Calculated properties

Within LDA, the anatase polymorph of TiO$_{2}$ with 1 Al and 1 V incorporated substitutionally at Ti sites for every 16 formula units (zero-stress geometry in Pm, lowest-energy atomic arrangement found, directions of the perfect anatase cell, taking a ≤ b) (remark: the same calculation in PBEsol on the r2SCAN+rVV10 structure missed its lab check) is found to have an optical permittivity along a of 6.81, an optical permittivity along b of 6.77 and an optical permittivity along c of 6.31. Within HSE06, a B-on-C substitution next to antisite Si on the C sublattice in 4H-carborundum (4H polytype, charge 0, spin 1/2, on the quasi-cubic site of C and the quasi-cubic site of C, about C1 symmetry, nucleus: B with 4 Si at 1.92 to 1.98 Å, part of the defect and with the most spin) (remark: in a test radical the isotropic part was over 25% off the all-electron value) is found to have a principal ¹¹B hyperfine value (smallest in size) of 3.98 MHz, a principal ¹¹B hyperfine value (middle in size) of 5.28 MHz, a principal ¹¹B hyperfine value (largest in size) of 53.5 MHz and a core-polarization part of the isotropic ¹¹B hyperfine coupling of -21.6 MHz.